DFT results

Hf1 O4 Zr1 (Pc), defect pair of F substituting for O and N substituting for O (FO–NO), polar orthorhombic phase, Hf and Zr in alternate (001) planes, charge +1, spin 1/2, on the O site with 1 Hf and 2 Zr at a mean 2.11 Å and the O site with 2 Hf and 1 Zr at a mean 2.11 Å, about C1 symmetry, nucleus: O with 2 Hf at 2.14 to 2.23 Å and 2 Zr at 2.14 to 2.26 Å, 2.79 Å from the atom with the most spin by PBEsol on HSE06 geometries (remark: this charge is never the stable one) -> ¹⁷O Fermi contact term -8.51 MHz, anisotropic ¹⁷O hyperfine coupling constant b (A∥ = a + 2b) -4.72 MHz, quadrupolar coupling constant χ of oxygen-17 -1.56 MHz, net spin within the atom's Voronoi cell 0.030 electrons
baddeleyite (ZrO2), defect pair of Hf substituting for Zr and N substituting for O (HfZr–NO), charge +2, spin 1/2, on the O site with 3 Zr at a mean 2.09 Å, about C1 symmetry, nucleus: O with 1 Hf at 2.06 Å and 2 Zr at 2.08 to 2.13 Å, 2.71 Å from the atom with the most spin by PBEsol on HSE06 geometries -> ¹⁷O Fermi contact term -7.69 MHz, anisotropic ¹⁷O hyperfine coupling constant b (A∥ = a + 2b) -5.75 MHz, quadrupolar coupling constant χ of oxygen-17 -0.81 MHz, net spin within the atom's Voronoi cell 0.036 electrons